Calculated properties

## Li2MnOS (P4/mmm)
r2SCAN meta-GGA results
calculated band gap: 1.8 eV

## BeTeO<sub>4</sub> (#82)
HSE06 hybrid DFT results
calculated band gap: 4.9 eV

## BaLuCuFeO<sub>5</sub> (#99)
r²SCAN+U results
calculated band gap: 0.5 eV

## CsNpO4 (P4/mmm)
HSE06 hybrid DFT results
calculated band gap: 2.5 eV

## LiScS2 (Pm)
r2SCAN meta-GGA results
calculated band gap: 1.5 eV

## ScInO3 (R-3)
HSE06 hybrid DFT results
calculated band gap: 4.9 eV

## TlSnSbSe<sub>3</sub> (#173)
r²SCAN+rVV10 results
calculated band gap: 0.6 eV

## intermetallic Mg<sub>2</sub>Rh<sub>3</sub>Pt (#123)
r2SCAN meta-GGA results
calculated band gap: 0.0 eV

## NaBaNiH<sub>3</sub> (sodium barium nickel hydride) (#194)
r2SCAN meta-GGA results
calculated band gap: 1.3 eV

## intermetallic LaAuZn (#194)
GGA-PBE results
calculated band gap: 0.0 eV

## rock-salt holmium monoselenide (#225)
r2SCAN meta-GGA results
remark: 4f levels left out
calculated band gap: 0.0 eV

## NaAu<sub>2</sub>P<sub>3</sub> (sodium gold phosphide) (#15)
r²SCAN+rVV10 results
calculated band gap: 0.8 eV